BaRh2Si2 in I4/mmm, no. 139 / DFT-r2SCAN / orbital-resolved DOS at E_F for Ba 5d (eV⁻¹ per Ba atom): 0.21 / orbital-resolved DOS at E_F for Rh 4d (eV⁻¹ per Rh atom): 0.18 / orbital-resolved DOS at E_F for Si 3p (eV⁻¹ per Si atom): 0.21
AgPaSe3 in C2/m, no. 12 / r2SCAN+rVV10 / electron DOS effective mass: 12 m₀ / conduction-band effective DOS at 300 K: 1.1e+21 cm⁻³ / gap to the next-higher conduction band: 0.00 eV / valence-band hole effective mass: 1.4 m₀ / DOS effective mass m*_DOS (holes): 2.4 m₀ / hole effective density of states (Nv) at 300 K: 9.2e+19 cm⁻³
Li5In4 in P-3m1, no. 164 / DFT-r2SCAN / R(450 nm): 61 % / R(550 nm): 57 % / R(633 nm): 54 % / R(650 nm): 53 %
S4I2O15 in P1, no. 1 / r2SCAN+rVV10 / effective mass of electrons: 1.40 m₀